DFT results

formula  symmetry  case  functional  remark  γ$_{surf}$ [J/m²]
In4Se3  Pnnm  (110) surface, 9.3 Å film  WC  doubtful: it includes the strain energy of another functional's geometry  0.39
wurtzite GaN(10-10) surface  P6$_3$mc  film 8.4 angstroms in thickness  PET-OMAD-S (machine-learned potential)  -  1.70
NiPdGe$_2$(010) surface  Pmc2$_1$  film 6.0 angstroms in thickness  MACE-MPA-0 (machine-learned potential)  -  1.34
ScZr3Si4  Imm2  (100) surface, 3.8 Å film  PET-MAD-S 1.6 (machine-learned potential)  -  2.27
Nb$_3$CN$_2$(001) surface  Immm  film 18.8 angstroms in thickness  PET-MAD-S 1.6 (machine-learned potential)  -  1.99
ScLiTe$_4$(001) surface  P2$_1$/c  film 13.9 angstroms in thickness  DFT-PBE  doubtful: it includes the strain energy of another functional's geometry  0.24
In3AlGaAs5 (010) surface  Cm, no. 8  film thickness 4.2 Å  DFT-PBEsol  -  0.51
In$_2$PAs(11-20) surface  R3m  film 10.6 angstroms in thickness  DFT (LDA)  doubtful: it includes the strain energy of another functional's geometry  0.73